DFT results

Calculations on tetragonal B₂AsP in P4̄m2 with PET-OMAD-S (machine-learned potential) yield a bulk modulus of 145 GPa.

Calculations on rhombohedral Zn₃Ga₂Se₆ in R3 (+2% uniaxial strain along [0001], other dimensions held) with LDA yield an energy relative to the unstrained cell of 2.831 meV/atom and a uniaxial stress, positive in tension of 2.229 GPa.

Calculations on rhombohedral ZnSc₂HfO₆ in R3̄ with HSE06 yield a calculated smallest direct gap of 6.228 eV.

With r²SCAN, we obtain for monoclinic KICl₂ in C2/c a lattice constant a of 14.25 Å, a lattice constant b of 4.859 Å, a lattice constant c of 9.024 Å, a density of 2.598 g/cm³, a mean distance to the nearest neighbour of 2.720 Å and a β of the conventional cell of 104.2 °.